DFT results

## the reaction Ru(dmbd)(CO)3* + O* → Ru(CO)3* + CH3C(CH2)C(CH2)(CH3)O* on Ru(0001) precovered with 7.5 O per nm², 1.59 nm² cell, dmbd: 2,3-dimethylbutadiene
harmonic transition-state theory on optB88-vdW//rev-vdW-DF2 results
remark: the same calculation in rev-vdW-DF2 missed its lab check on clean surfaces' barriers; an adsorbed state may be short-lived; the barrier may be too high, as the path starts above the reactants' lowest state; only an estimate, as no saddle converged; may be too fast, as any rise to the separated fragments isn't counted
log10 of the forward rate constant in s⁻¹ (200 °C, per site at unit coverages): -14.6
log10 of the forward rate constant in s⁻¹ (300 °C, per site at unit coverages): -9.6
log10 of the forward rate constant in s⁻¹ (400 °C, per site at unit coverages): -6.2